| crystal | case | functional | remark | elastic constant C11 [GPa] | elastic constant C22 [GPa] | elastic constant C33 [GPa] | elastic constant C23 [GPa] | elastic constant C13 [GPa] | elastic constant C12 [GPa] |
|---|---|---|---|---|---|---|---|---|---|
| polar orthorhombic ZrO₂ with Ti substituting for 12.5% of the cations | (001) film, 0% biaxial strain, Zr₂₈Ti₄O₆₄ SQS cell, single domain, axis 1 = long axis, axis 3 ∥ P (fluorite reference) | DFT (r2SCAN) | not checked against measurements | 234 | 360 | 364 | 111 | 55 | 81 |